First-principles data

TlCl (space group Pm-3m) | B3PW91 | calculated lowest direct bandgap: 3.199 eV; vs lab value: smallest direct gap 3.41 eV (CsCl structure, 4.2 K, X6+ to X6-)
ordered Sn<sub>0.25</sub>Si<sub>0.75</sub>O<sub>2</sub> (space group P2/m) | GGA-PBEsol | calculated lowest direct bandgap: 2.597 eV
Al<sub>3</sub>As<sub>2</sub>Sb (space group I-4m2), uniaxial strain ε = +0.75% along [001] | HSE06@PBE | calculated lowest direct bandgap: 1.874 eV
YScSi<sub>2</sub>O<sub>7</sub> (space group C2), under biaxial strain of +3% in the (010) plane | GGA-PBEsol | calculated lowest direct bandgap: 4.893 eV
YInSi2O7 (space group C2), -1% uniaxial strain along [001] | HSE06@PBE | calculated lowest direct bandgap: 5.230 eV
GeO<sub>2</sub> (space group P6<sub>3</sub>22) | r2SCAN+D3(BJ) | calculated lowest direct bandgap: 4.078 eV; vs lab value: GeO2 (rutile, P42/mnm): band gap 4.68 eV
TiPN<sub>3</sub> (space group Amm2) | AM05 | calculated lowest direct bandgap: 0.559 eV
CaCl2-type CaBr2 (space group Pnnm) | PBEsol0 | calculated lowest direct bandgap: 6.587 eV